[r2SCAN] Fe3Ge (Pm-3m, #221), Ga-for-Ge substitution, site fraction 1/8: unit-cell parameter a = 3.661 Å, average of the 12 shortest interatomic distances from the doping site = 2.587 Å, per-atom volume change ΔV/V_0 = -0.439 %
[r2SCAN] O2Sn(001) surface (Pnma, #62), 16.9 Å thin film: electron affinity χ = 6.40 eV; vs experiment: O2Sn (P42/mnm): electron affinity = 4.8 eV